Formula  System  Method  Remark  Result
non-crystalline SiO2 with 4.1 surface OH groups per square nanometer  methoxo(methyl)bis(methylcyclopentadienyl)hafnium adsorbed on a full inhibitor layer of trimethoxy(propyl)silane (bound by Si(nPr)(OMe)3 + H* → SiC5H13O2* + CH4O; 2.8 per nm²), less one molecule per cell,, surface cell area 1.45 nm², p = 10 Pa  transition-state theory on ωB97M-V//r2SCAN+rVV10  not checked against measurements; one patch of a glass that a learned potential made; the slab has a lower form; with estimated vibrations  log10 of the equilibrium site occupancy (fraction of sites) by the intact molecule at 250 °C, neglecting reactions -5.9
non-crystalline HfO2 with 6.7 surface OH groups per square nanometer  MoCl5 adsorbed on a full inhibitor layer of butylphosphonic acid (bound by BuPO3H2 + OH* → PC4H10O3* + H2O; 3.3 per nm²), surface cell area 1.19 nm², p = 10 Pa  transition-state theory on r2SCAN+rVV10  not checked against measurements; one patch of a glass that a learned potential made; the adsorbed precursor has a lower state, perhaps behind a barrier; with estimated vibrations  log10 of the equilibrium site occupancy (fraction of sites) by the intact molecule at 400 °C, neglecting reactions -9.2
clean tungsten (110) surface  butanoic acid adsorbed, surface cell area 1.13 nm², p = 10 Pa  transition-state theory on rev-vdW-DF2//r2SCAN+rVV10  this method missed its lab check on desorption; the adsorbed molecule has a nearly broken bond  log10 of the equilibrium site occupancy (fraction of sites) by the intact molecule at 250 °C, neglecting reactions 0.0
clean TiN(100) surface  RuO4 adsorbed on a full inhibitor layer of benzotriazole (bound by benzotriazole → C6H4N3* + ½ H2; 5.0 per nm²), surface cell area 1.78 nm², p = 10 Pa  transition-state theory on optB88-vdW//r2SCAN+rVV10  not checked against measurements; it binds more strongly between the inhibitors; the adsorbed precursor is ionized, so this holds only at about one per cell; with estimated vibrations  log10 of the equilibrium site occupancy (fraction of sites) by the intact molecule at 250 °C, neglecting reactions -4.3